According to r2SCAN, intermetallic TiAu4Al3 in P4/mmm has an energy of formation of -0.38 eV/atom.

According to LDA, calcium magnesium cadmium oxide (CaMg2CdO4) in Cmmm (remark: doubtful: it includes the strain energy of another functional's geometry) has an energy of formation of -2.53 eV/atom.

According to HSE06, cesium potassium rubidium telluride (Cs2KRbTe2) in P-4m2 has an energy of formation of -1.12 eV/atom.

According to optB86b-vdW, intermetallic PtAgCu2 in P4mm has an energy of formation of -0.02 eV/atom.

According to N12, intermetallic LaYAuZn in P4mm has an energy of formation of -0.51 eV/atom.

According to SevenNet-0 (machine-learned potential), intermetallic Nb2WMo in Fm-3m has an energy of formation of -0.19 eV/atom.

According to SevenNet-0 (machine-learned potential), Ag2GeLa2Mg2Si3 in C2 has an energy of formation of -0.55 eV/atom.

According to PBEsol, intermetallic BaAuSn3 in I4mm has an energy of formation of -0.59 eV/atom.

At the PBEsol level, Hg2Mn3S2Te3 in R3m (remark: not the ground state) shows an energy of formation of -0.05 eV/atom.

At the r2SCAN level, Al3Ga4NSb6 in R3m shows an energy of formation of -0.09 eV/atom.

According to PBEsol, barium copper hafnium sulfide (Ba2Cu2HfS5) in C2/m has an energy of formation of -1.51 eV/atom.

At the MS-B86bl level, strontium nickel silicide (SrNiSi) in P4/nmm shows an energy of formation of -0.44 eV/atom.

At the r²SCAN-L level, titanium iridium silicide (TiIrSi2) in Pmn2_1 (remark: doubtful: it includes the strain energy of another functional's geometry) shows an energy of formation of -0.50 eV/atom.

According to PET-OMat-S (machine-learned potential), gallium aluminum phosphide (Ga2AlP3) in Cmc2_1 has an energy of formation of -0.48 eV/atom.

At the r2SCAN level, CaY2SnC in P4/mmm shows an energy of formation of -0.73 eV/atom.

According to HSE06, Ti2Ni2Cu2InAl in P-4m2 has an energy of formation of -0.39 eV/atom.

At the RPA@r²SCAN level, HgSSe2Zn2 in P3m1 shows an energy of formation of -0.69 eV/atom.

At the LDA level, strontium indium tin hydride (SrInSnH) in P3m1 (remark: doubtful: it includes the strain energy of another functional's geometry) shows an energy of formation of -0.47 eV/atom.

At the vdW-DF-cx level, AsSnTe2Zr2 in P-4m2 (remark: doubtful: it includes the strain energy of another functional's geometry) shows an energy of formation of -0.83 eV/atom.

According to optPBE-vdW, magnesium aluminum selenide (Mg3Al2Se6) in R3 has an energy of formation of -1.13 eV/atom.

According to PBEsol, indium aluminum antimonide (In5AlSb6) in R3 has an energy of formation of -0.07 eV/atom.

At the LDA level, CGe3Pb4 in Amm2 shows an energy of formation of 0.50 eV/atom.

At the PBEsol level, intermetallic TaNb3Mo4 in Pmmm shows an energy of formation of -0.14 eV/atom.

At the LDA level, Au2AgSi in R-3m shows an energy of formation of 0.04 eV/atom.

According to PBEsol, InAl3Sb3As in R3m has an energy of formation of -0.14 eV/atom.

According to PBEsol, lithium magnesium mercury nitride (Li2MgHgN2) in R3m has an energy of formation of -0.22 eV/atom.

According to LDA, L12 InPt3 has an energy of formation of -0.38 eV/atom.

According to PBEsol, intermetallic La2Co8AlGa in Immm has an energy of formation of -0.17 eV/atom.

At the PET-OMAD-S (machine-learned potential) level, Cu4S3Se5Si2Zn2 in P1 shows an energy of formation of -0.46 eV/atom.

According to RPA@r²SCAN, B2NP in I-42d has an energy of formation of -0.49 eV/atom.

At the r²SCAN+D3(BJ)-ATM level, At4La4Se3Te in Cm shows an energy of formation of -2.01 eV/atom.

According to LDA, intermetallic ScHfRuCu in F-43m has an energy of formation of -0.43 eV/atom.